Within PBE0-D3(BJ), gaseous CoBr3 is found to have a Co-Br bond length (central atom to ligand) of 2.223 Å, an IAO net atomic charge on the central cobalt atom of 1.24 e and a Bader charge of the central Co atom of 1.17 e.

Within r²SCAN-D4//ωB97X-D3(BJ), the gas-phase ion-pair formation e⁻ + Ta(NEt2)2 → Ta(NEt2)⁻ + NEt2⁺ (rearranged) + e⁻ (remark: not checked against measurements) is found to have a thermodynamic energy threshold E_thr at 0 K of 8.89 eV.

the isolated neutral Co–Rb diatomic system (energetically most favorable electronic state identified) was studied in scalar-relativistic r²SCAN, where its E(next) − E(lowest) for the electron configurations found at R = 1.6 Å equals 0.05 eV, its E(next) − E(lowest) for the electron configurations found at R = 1.8 Å equals 0.84 eV, its E(next) − E(lowest) for the electron configurations found at R = 2 Å equals 0.67 eV, its E(next) − E(lowest) for the electron configurations found at R = 2.2 Å equals 0.33 eV and its E(next) − E(lowest) for the electron configurations found at R = 2.4 Å equals 0.19 eV.

Within binary-encounter-Bethe (BEB) theory on Hartree-Fock orbitals with an ωB97M-V threshold, gaseous ZrCp(OH)2 (name: (cyclopentadienyl)dihydroxozirconium) (remark: not checked against measurements; Hartree-Fock's electronic state may differ from DFT's) is found to have a total electron-impact ionization cross section Q_ion(50 eV) of 17.7 Å², a total electron-impact ionization cross section Q_ion(70 eV) of 18.9 Å², a total electron-impact ionization cross section Q_ion(100 eV) of 18.5 Å², a total electron-impact ionization cross section Q_ion(200 eV) of 14.9 Å², a total electron-impact ionization cross section Q_ion(500 eV) of 8.91 Å² and a total electron-impact ionization cross section Q_ion(1000 eV) of 5.44 Å².

Within RPBE on r²SCAN geometries, Sn_Ta in a-TaN (mean across local environments, one per site) (remark: not checked against measurements; a learned potential made the glass; some hops don't start from their lowest state; only 2 sites gave a value; sites were chosen for an easy hop of the host's atom) is found to have an energy barrier for hopping into an adjacent Ta vacancy of 1.23 eV.

An H atom (of a hydroxyl; nearest O at 1.026 and 1.51 Å; its O has Zn at 1.98 Å (which has 4 O), Zn at 2.09 Å (4 O), Zn at 2.13 Å (5 O)) at interstitial H (charge +1; as a hydroxyl; nearest metals Zn at 2.3 Å, Zn at 2.3 Å, Zn at 2.5 Å, Zn at 2.5 Å and In at 2.6 Å) in amorphous In-Zn mixed oxide with a molar In-to-Zn ratio of 1:3 was studied in HSE06 on r²SCAN geometries (remark: such values missed their lab check, which had only other elements; a learned potential made the glass), where its ²H QCC (C_Q) equals 0.136 MHz and its EFG asymmetry parameter η equals 0.07.

Within RPBE//r²SCAN+rVV10, the reaction Hf* + 4 F* + 3 HCl(g) → Hf vacancy + HfFCl3(g) + 3 HF(g) at a top Hf atom (originally bonded to 6 F) on amorphous HfF₄ (a-HfF₄) (cell area 1.39 nm²) (remark: r2SCAN+rVV10 missed its lab check on which materials etch; one site of one small amorphous model) is found to have an energy change of the overall reaction per etched atom of 1.37 eV.

A complex of an As-site vacancy and a C substitutional on As (VAs–CAs) in ZB GaAs (lowest-energy structure taken separately for each charge) was studied in hybrid DFT (HSE06) (remark: the pair may not be bound; a charge isn't stable at this strain), where its ΔEf (q = -2, EF = E_VBM) at a hydrostatic volume change ΔV/V0 = +1.5% equals 318 meV and its formation energy shift for q = -2 at EF = EV under +2% in-plane biaxial strain on (001), energetically preferred orientation equals 4 meV.